First-principles data

With HSE06 with spin–orbit coupling, we obtain for electrons in AgIn3P2Te2 (P-4m2) a S (900 K, doping 1e+18 cm⁻³) of -298 μV K⁻¹, a S (900 K, doping 1e+19 cm⁻³) of -160 μV K⁻¹ and a S (900 K, doping 1e+20 cm⁻³) of -96 μV K⁻¹.

Calculations on YZn5 (#191) with r2SCAN yield a r.m.s. amplitude of thermal vibration of Y along the c-axis at T = 298 K of 0.099 Å, an rms thermal displacement of Y atoms normal to the c axis at 298 K of 0.088 Å, a r.m.s. amplitude of thermal vibration of Zn along the c-axis at T = 298 K of 0.082 Å and an rms thermal displacement of Zn atoms normal to the c axis at 298 K of 0.103 Å.

With r2SCAN, we obtain for ZnInCrS4 (#74) a F_vib(50 K) of 41 meV atom⁻¹, a F_vib(100 K) of 38 meV atom⁻¹, a F_vib(200 K) of 24 meV atom⁻¹, a F_vib(298 K) of 0.0 meV atom⁻¹, a F_vib(600 K) of -115 meV atom⁻¹ and a F_vib(1000 K) of -327 meV atom⁻¹.

Calculations on free holes in TlIO4 (thallium periodate) (#88) with r2SCAN with spin–orbit coupling yield a S (600 K, doping 1e+18 cm⁻³) of 793 μV K⁻¹, a S (600 K, doping 1e+19 cm⁻³) of 594 μV K⁻¹, a S (600 K, doping 1e+20 cm⁻³) of 396 μV K⁻¹ and a S (600 K, doping 1e+21 cm⁻³) of 194 μV K⁻¹.